DFT results

formula & space group & case & theory & remark & result \\
\hline
TiTcAl6 & Cmmm & - & r²SCAN & - & magnetic moment per atom 0.0 μB/atom \\
Li2HgAl & P4/mmm & wavelength: 350, thickness: 10 & GGA-PBEsol & - & yellowness (b*) -2; C*ab 3; solar absorptivity of a planar surface 19 %; luminous transmittance in daylight (10 nm film) 17 %; width of the spectral range with hyperbolic behavior 0.00 eV; absolute reflectance anisotropy between polarizations at 350 nm 2 points \\
LiScAl6 & Fm-3m & - & anisotropic Eliashberg theory in PBEsol & - & anisotropic Eliashberg Tc 0.1 K \\
AuTe2Br & Cmcm & - & anisotropic Eliashberg theory in PBEsol & - & anisotropic Eliashberg Tc 0.0 K \\
Pd2BiSb & P-6m2 & - & anisotropic Eliashberg theory in PBEsol & - & anisotropic Eliashberg Tc 0.8 K \\
KBaCeTaO6 & F-43m & - & r2SCAN+rVV10 & - & mass per unit volume 6.55 g/cm³; decomposition energy (negative if stable) 17 meV atom⁻¹; atomization energy per atom 6.54 eV per atom \\
BaHg4In2Ge2 & P4/mmm & wavelength: 532, thickness: 10 & GGA-PBEsol & - & smallest eigenvalue of the plasma frequency tensor 4.84 eV; 532 nm reflectivity 72 %; quasi-static Q_LSPR (−ε1/ε2) at 532 nm 0.90; CIE 1976 lightness (L*) 88; a* value 0.00; yellowness (b*) 3 \\
Cs5Hg6Sn5F29 & P2/m & - & r2SCAN with independent particles and HSE06's gap, where absorption reaches 1 per μm & by direct transitions alone, 0.09 eV above the indirect gap & absorption onset (α = 1 μm⁻¹) 3.58 eV \\
SrYS2 & P63/mmc & - & r2SCAN, from the optical spectrum & - & ωp,intra 2.57 eV \\
ZrCo3B2 & P6/mmm & - & r²SCAN & - & formation energy from the elements -0.5 eV per atom \\
K2CdF4 & I4/mmm & - & DD-r2SCANH with spin-orbit coupling & - & calculated electronic band gap 9.5 eV \\
low-temperature germanium disulfide & Fdd2 & - & r²SCAN & - & ε_elec from r2SCAN 4.84 \\
BaO & P63/mmc & - & r²SCAN & - & maximum eigenvalue of the hole effective-mass tensor 1.88 m0; splitting between the top two valence bands at the VBM 0.25 eV; minimum CB to CB+1 separation ΔE_min around the CBM 0.60 eV; minimum splitting between the top two valence bands near the VBM 0.00 eV \\
YB2C & P42/mbc & - & r2SCAN+rVV10 & - & mass per unit volume 4.74 g/cm³; decomposition energy (negative if stable) -12 meV atom⁻¹; atomization energy per atom 6.80 eV per atom; Fermi-level density of states 0.12 per eV per atom \\
Cd3SnSe5 & C222 & - & DD-RSH-CAM with spin-orbit coupling & - & calculated electronic band gap 2.0 eV \\
Y4Ir3 & I-43d & - & GGA-PBE & - & calculated electronic band gap 0.0 eV \\